{"formula": "Au3Ag2In", "sg": "P-6m2", "xc": "HSE12s", "volume [Å³/atom]": 18.6}
{"formula": "GaLiPdTi", "sg": "F-43m", "xc": "TPSS", "electron effective mass [m_e]": 2.22}